Simulation summary

1. a-InGaZnO (In:Ga:Zn = 1:3:2), In atom (with a share of the trapped electrons; neighbours O at 2.09, 2.11 and 2.25 Å; nearest metal Zn at 2.56 Å; 2.18 Å from the defect) at an O vacancy holding one H (charge -1; as H on metal; the missing O was bonded to 2 In, 1 Ga and 1 Zn; nearest metals Ga at 2.1 Å, In at 2.2 Å, Zn at 2.2 Å, In at 2.4 Å and Zn at 3.2 Å): r2SCAN (remark: a learned potential made the glass; it may ionize in a larger cell; metals trap two of the electrons, and in HSE06 such forms are almost never as stable as charge +1) gain of s electrons in the atom's sphere (relative to the same atom without the defect) 0.23
2. a-InGaZnO (In:Ga:Zn = 10:1:1), In atom (with a share of the trapped electrons; neighbours O at 2.08, 2.09 and 2.24 Å; nearest metal In at 2.92 Å; 1.36 Å from the defect) at an O vacancy (charge 0; the missing O was bonded to 4 In; nearest metals In at 1.4 Å, In at 2.1 Å, In at 2.2 Å, In at 2.5 Å and In at 3.8 Å): r2SCAN (remark: a learned potential made the glass; it may ionize in a larger cell) gain of s electrons in the atom's sphere (relative to the same atom without the defect) 0.14
3. In-Ga-O in the amorphous phase (In:Ga at. ratio 1:5), Ga atom (with a share of the trapped electrons; neighbours O at 1.84, 1.90 and 1.94 Å; nearest metal Ga at 2.42 Å; 1.64 Å from the defect) at an O vacancy (charge 0; the missing O was bonded to 3 Ga; nearest metals Ga at 1.5 Å, Ga at 1.6 Å, Ga at 2.3 Å, In at 3.5 Å and Ga at 3.7 Å): r2SCAN (remark: a learned potential made the glass) gain of s electrons in the atom's sphere (relative to the same atom without the defect) 0.09
4. Ga-Zn-O in the amorphous phase (Ga:Zn at. ratio 1:1), Zn atom (with a share of the trapped electrons; neighbours O at 2.02, 2.06 and 2.09 Å; nearest metal Ga at 2.52 Å; 1.53 Å from the defect) at an O vacancy (charge 0; the missing O was bonded to 2 Ga and 1 Zn; nearest metals Zn at 1.5 Å, Ga at 1.6 Å, Ga at 2.5 Å, Zn at 3.0 Å and Ga at 3.3 Å): r2SCAN (remark: a learned potential made the glass) gain of s electrons in the atom's sphere (relative to the same atom without the defect) 0.07
5. In-Ga-O in the amorphous phase (In:Ga at. ratio 2:1), In atom (with a share of the trapped electrons; neighbours O at 2.22, 2.26, 2.28 and 2.49 Å; nearest metal Ga at 2.80 Å; 2.67 Å from the defect) at interstitial H (charge -1; as a hydroxyl; nearest metals Ga at 2.5 Å, In at 2.7 Å, In at 2.8 Å, In at 3.0 Å and In at 3.1 Å): r2SCAN (remark: a learned potential made the glass; it may ionize in a larger cell; metals trap two of the electrons, and in HSE06 such forms are almost never as stable as charge +1; includes a lasting rearrangement of the glass) gain of s electrons in the atom's sphere (relative to the same atom without the defect) 0.17
6. a-InGaZnO (In:Ga:Zn = 2:3:1), Ga atom (with a share of the trapped electrons; neighbours O at 1.86, 1.93 and 1.94 Å; nearest metal Ga at 2.49 Å; 3.1 Å from the defect) at interstitial H (charge -1; as a hydroxyl; nearest metals In at 2.3 Å, Ga at 2.5 Å, Ga at 2.6 Å, Ga at 2.7 Å and Zn at 3.0 Å): r2SCAN (remark: a learned potential made the glass; metals trap two of the electrons, and in HSE06 such forms are almost never as stable as charge +1; includes a lasting rearrangement of the glass) gain of s electrons in the atom's sphere (relative to the same atom without the defect) 0.08
7. a-InGaZnO (In:Ga:Zn = 4:1:1), In atom (with a share of the trapped electrons; neighbours O at 2.04, 2.10, 2.29 and 2.36 Å; nearest metal In at 2.66 Å; 2.27 Å from the defect) at an O vacancy (charge 0; the missing O was bonded to 3 In; nearest metals In at 1.5 Å, In at 2.3 Å, In at 2.8 Å, In at 3.8 Å and In at 3.9 Å): r2SCAN (remark: a learned potential made the glass; includes a lasting rearrangement of the glass) gain of s electrons in the atom's sphere (relative to the same atom without the defect) 0.10